First-principles data

compound & space group & case & functional & result \\
\hline
CuSb2 & Fm-3m & (111) surface & r2SCAN+rVV10 & workfunction 4.59 eV \\
tetragonal Ga$_{4}$GeSb$_{2}$Se & I$\bar{4}$2m, no. 121 & - & r2SCAN+rVV10 & LTC in the direction of easiest heat flow at 300 K from the phonon Boltzmann equation at the r2SCAN level 10.20 W m-1 K-1 \\
Pu2C3-type Y$_{2}$C$_{3}$ & - & - & DFT-r2SCAN & visible light transmittance of a film 10 nm thick 48 %; −Re(ε)/Im(ε) at a wavelength of 633 nm 0.97; optical reflectance for 633 nm light 67 %; reflectance contrast between polarisations at 633 nm 0 points; mean interband contribution to Im ε between 800 and 2500 nm 40.7; volume-normalized absorption cross-section of a small spherical particle in water, averaged over λ = 700–1350 nm 4.9 μm² per μm³ \\
cubic SnSe$_{2}$ & Fd$\bar{3}$m, no. 227 & temperature: 900, bands: hse06, carriers: holes, doping: 19 & strained cells' levels (r2SCAN, without spin-orbit coupling) & deformation potential E$_{def}$ of the valence band 1.3 eV \\